When the reaction O-H* + Ti(NMe2)4 → O-Ti(NMe2)3* + HNMe2 (Ti(NMe2)4 = tetrakis(dimethylamido)titanium) on amorphous Al2O3 with 7.2 OH per nm² (1.11 nm² cell) is calculated with ωB97M-V//r2SCAN+rVV10 (remark: not checked against measurements; one patch of a glass that a learned potential made; other bonds change too; the slab has a lower form), the reaction energy (from the separated reactants to the separated products) is -2.20 eV.

When the etch step (*Si)(*SiH)SiF2 + H2O(g) → (*Si)SiF2(OH) + *SiH2 (H2O breaking the Si-Si chain bond; once the site has reacted with 1 HF) on Si(110), with one H on each top Si atom (1.25 nm² cell) is calculated with ωB97M-V//r2SCAN+rVV10 (remark: not checked against measurements), the adsorption energy before reaction (negative if bound) is -0.23 eV, the reaction energy (from the separated reactants to the product) is -0.19 eV and the reaction energy (from the separated reactants to the product, at the best site found) is -0.68 eV.

We ran LAK on r2SCAN geometries on an In atom (neighbours O at 2.10, 2.14, 2.15 and 2.29 Å; H at 1.85 Å; nearest metal Ga at 3.08 Å; 1.85 Å from the defect) at an O vacancy holding one H (charge +1; as H on metal; the missing O was bonded to 2 In and 2 Ga; nearest metals Ga at 1.8 Å, Ga at 2.2 Å, In at 2.3 Å, In at 2.7 Å and Ga at 3.5 Å) in In-Ga-O in the amorphous phase (In:Ga at. ratio 1:2) (remark: such values missed their lab check, which had only other elements; a learned potential made the glass; includes a lasting rearrangement of the glass) and found that its quadrupole coupling C_Q of ¹¹⁵In is 116 MHz and its field-gradient asymmetry η is 0.36.

We ran B3LYP-D4/C-PCM with no outer waters on aqueous [WO(C6H4O2)(C6H5O2)(OH)] (distorted octahedral, singlet, ligand bound by 3 phenolic O and 1 phenolic OH, protonated at coordinated phenolic O; ligand, in any protonation state: catecholate) and found that its shortest bond length from W to the ligand's phenolic O is 1.923 Å, its longest bond length from W to the ligand's phenolic O is 1.983 Å, its bond length from W to the ligand's phenolic OH is 2.445 Å, its bond length from W to oxo is 1.715 Å and its bond length from W to hydroxide is 1.899 Å.

When an O atom (bonded to 2 In and 1 Ga; 3.69 Å from the defect) at an O vacancy (charge 0; the missing O was bonded to 2 Ga and 1 Zn; nearest metals Ga at 1.6 Å, Ga at 1.7 Å, Zn at 1.8 Å, Ga at 3.7 Å and Zn at 3.9 Å) in a-InGaZnO (In:Ga:Zn = 1:3:2) is calculated with LAK on r2SCAN geometries (remark: such values missed their lab check; a learned potential made the glass), the quadrupole coupling C_Q of ¹⁷O is -3.85 MHz.

We ran rev-vdW-DF2 on an ordered monolayer of the alcohol C12H26O (R-OH → RO* + ½ H2, R = dodecyl) on bare Mo(110) (4.09 molecules per nm², 2 per cell) and found that its number of gauche bonds in the tails is 0 per cell, its mean number of bonds to the surface is 3 per molecule and its mean bond length from the molecule's O to the surface's Mo is 2.21 Å.

We ran DD-r2SCAN on Cu on Ge's site in rutile GeO2 (P42/mnm) (in its lowest form at each charge) (remark: not checked against measurements) and found that its relaxation volume (charge 0) is 3.1 Å³.

When atomic I adsorbed on Mo/N-terminated β-Mo2N(001) is calculated with r2SCAN+rVV10//rev-vdW-DF2 (remark: the same calculation in rev-vdW-DF2 missed its lab check), the adsorption energy (negative if bound) is -3.97 eV and the formation energy (against HI(g) and H2(g)) is -2.88 eV.

When palladium at the Σ5 (210)[001] symmetric tilt grain boundary in fcc copper (Γ = 1/0.86 atoms/nm²) is calculated with DFT (r2SCAN) (remark: only its sign was checked against measurements), the Rice-Wang change in the work of separation per solute atom (negative if embrittling) (solute at its most stable site on either fracture surface) is 0.24 eV and the change in the work of separation per area (solute at its most stable site on either fracture surface) is 0.04 J/m².

When monoclinic P21/c Hf0.5Zr0.5O2 co-doped with Sc (3.12%) and P (3.12%) on the cation sublattice (fully relaxed Hf15Zr15ScPO64 supercell, one special quasi-random structure) is calculated with DFT (LDA), the mean static permittivity (at fixed strain) is 18.5, the lowest principal static permittivity (at fixed strain) is 15.6, the middle principal static permittivity (at fixed strain) is 19.2 and the highest principal static permittivity (at fixed strain) is 20.6.

When the intermediate in the aqueous cleavage of the B-O bond of [B(OH)3-OSiH3]⁻ (a cluster model of borosilicate glass) by water (helped by H3PO4) (3 further explicit waters, etchant at 1 mol/L, dissociative path; at this point: with the bond broken and nothing in its place) is calculated with B3LYP-D4/C-PCM, the B-O distance (bond to the leaving group) is 5.013 Å.

We ran HSE06 on r2SCAN geometries on an In atom (bonded to 6 O; 3.78 Å from the defect) at interstitial H (charge -1; as H on metal; nearest metals In at 1.8 Å, Ga at 1.8 Å, Zn at 2.8 Å, Ga at 3.0 Å and In at 3.1 Å) in amorphous In-Ga-Zn oxide (In:Ga:Zn = 2:3:1) (remark: such values missed their lab check, which had only other elements; a learned potential made the glass; usually not the lowest form at this charge) and found that its quadrupole coupling C_Q of ¹¹⁵In is 198 MHz.

We ran B2GP-PLYP-D3(BJ)//ωB97X-D3(BJ) on the gas-phase ion-pair formation e⁻ + GeH → Ge⁺ + H⁻ + e⁻ (remark: not checked against measurements) and found that its thermochemical threshold energy at 0 K is 9.95 eV.

We ran hybrid DFT (HSE06) on the Ru_{i} defect in c-In2O3 (ground-state configuration along the migration path) (remark: the supercell may bias an open shell's anisotropy; not checked against measurements) and found that its lowest principal value of the elastic dipole (positive if it expands the crystal) (charge +2, Fermi level at the valence band top) is 9.1 eV, its middle principal value of the elastic dipole (positive if it expands the crystal) (charge +2, Fermi level at the valence band top) is 9.1 eV and its highest principal value of the elastic dipole (positive if it expands the crystal) (charge +2, Fermi level at the valence band top) is 10.6 eV.

We ran ωB97M-V/C-PCM//B3LYP-D4 on the aqueous cleavage of the Ga-As bond of Ga(OH)2(H2O)-AsH2 (a cluster model of GaAs) by acid hydrolysis with H3O⁺ (2 further explicit waters, etchant at 1 mol/L, hydrolysis) (remark: this method missed its lab check; includes the metal's uptake of water; the metal may hold too few waters) and found that its Gibbs energy of the reactant complex relative to the separated reactants (25 °C) is -34.2 kJ/mol, its Gibbs energy of the first transition state relative to the separated reactants (3 H transfers, 25 °C) is 52.9 kJ/mol, its Gibbs energy of the intermediate relative to the separated reactants (with the bond whole and no new group other than water on the metal, 25 °C) is 23.6 kJ/mol and its Gibbs energy of the product complex relative to the separated reactants (25 °C) is 7.1 kJ/mol.

We ran LAK ΔSCF on r2SCAN geometries on an In atom (with a share of the trapped electrons; neighbours O at 2.12, 2.13, 2.21 and 2.27 Å; nearest metal In at 2.83 Å; 1.78 Å from the defect) at an O vacancy holding one H (charge -1; as H on metal; the missing O was bonded to 3 In and 1 Ga; nearest metals In at 1.6 Å, In at 1.8 Å, In at 2.2 Å, Zn at 3.5 Å and Ga at 3.6 Å) in amorphous InGaZnO4 (remark: not checked against measurements; a learned potential made the glass; metals trap two of the electrons, and in HSE06 such forms are almost never as stable as charge +1; without the cell's charged background, about 0.2 eV higher per unit of positive charge) and found that its core-level In 3d binding-energy shift (relative to its element's mean in the defect-free film) is -0.08 eV.

When an H atom (neighbours Ga at 1.66 Å (which has 3 O), Zn at 1.83 Å (3 O), In at 2.20 Å (5 O); nearest O at 2.65 and 2.66 Å) at an O vacancy holding one H (charge 0; as H on metal; the missing O was bonded to 1 In, 1 Ga and 2 Zn; nearest metals Zn at 1.9 Å, Ga at 2.0 Å, In at 2.1 Å, Zn at 2.3 Å and Zn at 3.4 Å) in a-InGaZnO (In:Ga:Zn = 1:1:2) is calculated with HSE06 on r2SCAN geometries (remark: a learned potential made the glass; it may ionize in a larger cell; this form is never the stable one in HSE06), the net s spin on the atom (in its PAW sphere) is 0.001 electrons.

We ran LAK on r2SCAN geometries on a Ga atom (bonded to 4 O; 3.82 Å from the defect) at interstitial H (charge -1; as a hydroxyl; nearest metals Zn at 2.3 Å, In at 2.5 Å, Ga at 2.6 Å, In at 2.8 Å and In at 3.4 Å) in a-InGaZnO (In:Ga:Zn = 3:2:1) (remark: such values missed their lab check; a learned potential made the glass; it may ionize in a larger cell; metals trap two of the electrons, and in HSE06 such forms are almost never as stable as charge +1) and found that its quadrupole coupling C_Q of ⁷¹Ga is 29.3 MHz.

When Ti-for-Hf substitution at the (010)-plane 180° ferroelectric domain wall in o-phase (Pca2_1) Hf0.5Zr0.5O2 (cations ordered in alternating (001) layers, Pbca-type wall reversing the tetragonal pattern but keeping polar-layer registry, q = 0 defect on the (0, 0, 0) site of the paraelectric parent cell, one per 53 Å² of wall) is calculated with PBEsol on r2SCAN+rVV10 geometries (remark: not checked against measurements), the binding energy to the wall (positive if they attract) is -0.002 eV and the size of its energy difference between the two domains is 0.000 eV.

We ran LC-ωPBE-D3(BJ)/SMD//B3LYP-D4 on the aqueous cleavage of the Si-O bond of Si(NHSiH3)2(OH)-OSiH3 (a cluster model of silicon oxynitride) by HF2⁻ (3 further explicit waters, etchant at 1 mol/L, associative path) (remark: this method missed its lab check) and found that its Gibbs energy of the reactant complex relative to the separated reactants (25 °C) is 24.3 kJ/mol, its Gibbs energy of the first transition state relative to the separated reactants (Si-F forms, 25 °C) is 49.5 kJ/mol, its Gibbs energy of the intermediate relative to the separated reactants (adduct, 25 °C) is 34.0 kJ/mol, its Gibbs energy of the second transition state relative to the separated reactants (Si-O breaks and H transfer, 25 °C) is 56.5 kJ/mol and its Gibbs energy of the product complex relative to the separated reactants (25 °C) is 16.2 kJ/mol.

We ran RPBE on r2SCAN geometries on slip by 1/3[-12-10] on (10-11) in Sc (P63/mmc) (remark: not checked against measurements) and found that its unstable stacking fault energy (relaxed only along the normal) is 506 mJ/m².

We ran harmonic transition-state theory on RPBE//rev-vdW-DF2 on the reaction Al(C2H5)* → Al* + C2H5* on Al-terminated RuAl(100) and found that its log10 of the forward rate constant in s⁻¹ (200 °C) is 10.3, its log10 of the forward rate constant in s⁻¹ (300 °C) is 10.6, its log10 of the forward rate constant in s⁻¹ (400 °C) is 10.9 and its log10 of the backward rate constant in s⁻¹ (300 °C, per site at unit coverages) is 7.8.

We ran optB88-vdW//rev-vdW-DF2 on the reaction SiCl2I2* → SiClI2* + Cl* on Mo/Si-terminated tetragonal MoSi2(110) (remark: not checked against measurements) and found that its reaction energy (each species adsorbed separately) is -0.71 eV.

When outward N diffusion at IrAl(110) (Al/Ir termination) (θ_N = 2.0 nm⁻², IS: lowest subsurface minimum at depth ≤ 2.15 Å, FS: lowest on-surface minimum) is calculated with RPBE + harmonic transition-state theory on rescaled rev-vdW-DF2 geometries and vibrations (remark: not checked against measurements), the log10 of the rate constant in s⁻¹ (200 °C) is 12.4, the log10 of the rate constant in s⁻¹ (300 °C) is 12.5 and the log10 of the rate constant in s⁻¹ (400 °C) is 12.6.

We ran HSE06 on r2SCAN geometries on an O atom (bonded to 2 In and 2 Zn; 2.52 Å from the defect) at an O vacancy (charge 0; the missing O was bonded to 2 In and 2 Zn; nearest metals In at 1.4 Å, Zn at 1.8 Å, Zn at 2.6 Å, In at 2.6 Å and Zn at 3.1 Å) in a-InGaZnO (In:Ga:Zn = 5:1:3) (remark: such values missed their lab check; a learned potential made the glass; the sign means little, as η is near 1) and found that its quadrupole coupling C_Q of ¹⁷O is 2.14 MHz.

We ran ωB97M-V/SMD//B3LYP-D4 on the aqueous cleavage of the Si-N bond of Si(NH2)3-NHSi(CH3)3 (a cluster model of SiCN) by H3PO4 (3 further explicit waters, etchant at 1 mol/L, associative path) (remark: this method missed its lab check) and found that its electronic energy of the product complex relative to the separated reactants is -208.1 kJ/mol.

When interstitial N in monoclinic HfO2 (P21/c) (charge 0, spin 1/2, about C1 symmetry, nucleus: O with 3 Hf at 2.04 to 2.11 Å, 3.18 Å from the atom with the most spin) is calculated with r2SCAN on HSE06 geometries, the net spin on the atom (in its Voronoi cell) is 0.005 electrons.

When a surface Zr atom (bonded to H and 6 O; 0.8 Å below the adsorbate-free surface's top heavy atom) beside reacted SiH4 (split into SiH3 (on O) and H (on Zr)) on clean m-ZrO2(-111) (coverage = 0.75/nm2) is calculated with PBEsol ΔSCF on r2SCAN+rVV10 geometries (remark: its lab check passed, but had no case like this; other products may be lower; less sure for a transition metal in a compound), the core-level Zr 3d5/2 binding-energy shift (relative to the substrate's own line) is -0.51 eV.

We ran DFT-PBEsol on a 3-atom Ru cluster on Ge(100)-(2×1):H with one H on each dimer atom (lowest-energy structure found, surface reactions included) (remark: the same calculation in r2SCAN+rVV10 missed its lab check; it reacts with the surface, and a lower structure may well be missing) and found that its binding energy per atom against isolated adatoms (positive if bound) is 0.58 eV, its energy per atom relative to the bulk metal is 1.56 eV and its binding energy per atom against free atoms (positive if bound) is 6.21 eV.

We ran r2SCAN+rVV10//rev-vdW-DF2 on the reaction Al(CH3)2ClI* + ScI2* → Al(CH3)ClI* + Sc(CH3)I2* on Al/Sc-terminated Al3Sc(111) (remark: the same calculation in rev-vdW-DF2 missed its lab check; close to its periodic image, so may depend on the cell's size; the barrier may be too low, as DFT didn't follow the whole path; a lower minimum lies just before the saddle; only an estimate, as no saddle converged) and found that its activation barrier from the separately adsorbed reactants is 1.14 eV.

When the gas-phase ion-pair formation e⁻ + CF3COMe → CH3C(O)CF2⁺ + F⁻ + e⁻ (parent molecule: 1,1,1-trifluoroacetone) is calculated with CCSD(T)//ωB97X-D3(BJ) (remark: not checked against measurements), the thermochemical threshold energy at 0 K is 10.35 eV.

When the reaction WO2F2* → WOF2* + O* on Si-terminated tetragonal WSi2(112) is calculated with optB88-vdW//rev-vdW-DF2 (remark: this method puts whole depositions too far uphill; the surface itself rearranges), the reaction energy (each species adsorbed separately) is 0.87 eV.